First-principles data

With r²SCAN+rVV10, we obtain for the (001) surface plane of Tl2Te3 (space group #15) (terminated by a half layer of Te over Te and Tl) a direction-averaged surface stress (tensile positive) of 0.3 N/m. With DFT (r2SCAN), we obtain for the (0001) surface of Nb10Si7 (space group P-31m) (ending in half a plane of Nb over 3 Nb) a direction-averaged surface stress (tensile positive) of 1.4 N/m. With r²SCAN+rVV10, we obtain for the (001) surface plane of Pt3Rb2S4 (space group #69) (terminated by Rb over 2 S) a direction-averaged surface stress (tensile positive) of 0.2 N/m. Calculations on the (101) surface plane of Al9Pd2Sr (space group #141) (terminated by a half layer of Pd over 2 Al) with DFT (r2SCAN) yield a direction-averaged surface stress (tensile positive) of 1.3 N/m. Calculations on the (001) surface plane of La2GeS (space group #141) (terminated by La2GeS over La2GeS) with r²SCAN+rVV10 yield a direction-averaged surface stress (tensile positive) of 1.0 N/m. With DFT (r2SCAN), we obtain for the (010) surface plane of IrTm3 (space group #62) (terminated by Tm over TmIr) a direction-averaged surface stress (tensile positive) of 1.2 N/m. With DFT (r2SCAN), we obtain for the (110) surface of MgTi3N4 (space group Cmmm) (ending in half a plane of MgTi over 2 N) a direction-averaged surface stress (tensile positive) of -0.2 N/m. Calculations on the (001) surface plane of V4Sc2O9 (space group #13) (terminated by V over 3 O and Sc) with r²SCAN+U yield a direction-averaged surface stress (tensile positive) of -1.6 N/m. Calculations on the (110) surface plane of alpha-WNbLiO6 (terminated by O over 2 O) with DFT (r2SCAN) yield a direction-averaged surface stress (tensile positive) of 0.6 N/m. Calculations on the (010) surface plane of enargite Cu3AsS4 (terminated by Cu2S2 over CuAsS2) with DFT (r2SCAN) yield a direction-averaged surface stress (tensile positive) of -0.2 N/m. Calculations on the (001) surface plane of AgFeS2O8 (space group #12) (terminated by a half layer of Ag over O) with r²SCAN+U yield a direction-averaged surface stress (tensile positive) of -0.2 N/m. With r²SCAN+rVV10, we obtain for the (101) surface of As2SeS2 (space group P21/c) (ending in half a plane of As2S2 over AsSeS) a direction-averaged surface stress (tensile positive) of 0.1 N/m. With DFT (r2SCAN), we obtain for the (110) surface plane of L12 Pd3Y (terminated by a half layer of Pd over YPd) a direction-averaged surface stress (tensile positive) of 1.1 N/m. Calculations on the (100) surface plane of Ga3Ru (space group #136) (terminated by a half layer of Ga over RuGa2) with DFT (r2SCAN) yield a direction-averaged surface stress (tensile positive) of 1.3 N/m. Calculations on the (104) surface of Sc4Pd3Zn (space group P4/mmm) (ending in Sc4Pd3Zn over Sc4Pd3Zn) with DFT (r2SCAN) yield a direction-averaged surface stress (tensile positive) of 1.6 N/m. Calculations on the (101) surface of ZrNi2P2 (space group I4/mmm) (ending in P over Ni) with DFT (r2SCAN) yield a direction-averaged surface stress (tensile positive) of 1.9 N/m. Calculations on the (110) surface plane of CsCl-type InRh (terminated by InRh over InRh) with DFT (r2SCAN) yield a direction-averaged surface stress (tensile positive) of 3.8 N/m. With DFT (r2SCAN), we obtain for the (100) surface of Sc3In2Ga (space group P4/mmm) (ending in half a plane of In2Ga over 3 Sc) a direction-averaged surface stress (tensile positive) of 0.9 N/m. Calculations on the (101) surface of Ca2Mg2In2N (space group I41/amd) (ending in Mg over CaN, Mg and In) with DFT (r2SCAN) yield a direction-averaged surface stress (tensile positive) of 1.1 N/m. Calculations on the (100) surface plane of MgCu2-type Pt2Nd (terminated by a half layer of Nd over 2 Pt) with DFT (r2SCAN) yield a direction-averaged surface stress (tensile positive) of 1.3 N/m. With DFT (r2SCAN), we obtain for the (10-12) surface of Y5Ir3 (space group P63/mcm) (ending in Ir over Y) a direction-averaged surface stress (tensile positive) of 1.0 N/m. Calculations on the (112) surface plane of SnCrRh2 (space group #139) (terminated by SnCrRh2 over SnCrRh2) with DFT (r2SCAN) yield a direction-averaged surface stress (tensile positive) of 2.3 N/m. With DFT (r2SCAN), we obtain for the (110) surface plane of PtRhMg2 (space group #225) (terminated by PtRhMg2 over PtRhMg2) a direction-averaged surface stress (tensile positive) of 1.4 N/m. Calculations on the (101) surface of LaRh3Si2 (space group Imma) (ending in half a plane of Rh over 2 Si) with DFT (r2SCAN) yield a direction-averaged surface stress (tensile positive) of 2.0 N/m. With DFT (r2SCAN), we obtain for the (111) surface of VB3 (space group C2/m) (ending in B over B and V) a direction-averaged surface stress (tensile positive) of 0.9 N/m. With r²SCAN+rVV10, we obtain for the (100) surface plane of NdTlP2S7 (space group #14) (terminated by Tl over 2 S) (remark: 4f levels left out) a direction-averaged surface stress (tensile positive) of 0.1 N/m. Calculations on the (001) surface plane of ZrSc4O (space group #15) (terminated by a half layer of Zr over Sc) with DFT (r2SCAN) yield a direction-averaged surface stress (tensile positive) of 0.7 N/m. Calculations on the (110) surface plane of Hf6ScN8 (space group #225) (terminated by a half layer of Hf4N4 over ScHf2N4) with DFT (r2SCAN) yield a direction-averaged surface stress (tensile positive) of -0.5 N/m. With DFT (r2SCAN), we obtain for the (101) surface plane of Mn2PrSi2 (space group #139) (terminated by a half layer of Pr over Mn) a direction-averaged surface stress (tensile positive) of 0.3 N/m. With r²SCAN+rVV10, we obtain for the (110) surface plane of ZrSe3 (space group #63) (terminated by Se over Se and Zr) a direction-averaged surface stress (tensile positive) of 0.2 N/m. With r²SCAN+rVV10, we obtain for the (116) surface plane of In2AgAsTe2 (space group #119) (terminated by In2AgAsTe2 over In2AgAsTe2) a direction-averaged surface stress (tensile positive) of 0.6 N/m. With DFT (r2SCAN), we obtain for the (100) surface plane of AlPdY (space group #62) (terminated by Y over Al) a direction-averaged surface stress (tensile positive) of 1.1 N/m.